We ran LDA on r2SCAN+rVV10 geometries on a free-standing (101) slab of tetragonal (P42/nmc) HfO₂ with 6 cation layers (indexed on a 3.6 × 3.6 × 5.2 Å cell, with 2 H2O taken up on each face, doped with 1 Si for Hf per 45 Å² cell, dopants in the outermost cation layer at the face with the lower vacuum level before doping) (remark: not checked against measurements; includes the doped film's leaving its phase) and found that its Si solution energy E_sol (α-cristobalite as source, monoclinic HfO₂ as by-product) is 0.274 eV per Si.

When a Pca2_1 Hf₀.₅Zr₀.₅O₂ (111) slab in vacuum (6 cation layers) (polar axis c, Hf and Zr in alternate planes, 1×2 cell, with 2 × (OH⁻ added on the positive face and H⁺ added on the negative face), doped with 1 Si for Hf per 91 Å² cell, dopants in the outermost cation layer at the polarization's negative face) is calculated with PBEsol on r2SCAN+rVV10 geometries (remark: not checked against measurements), the Si solution energy E_sol (α-cristobalite as source, monoclinic HfO₂ as by-product) is 0.669 eV per Si.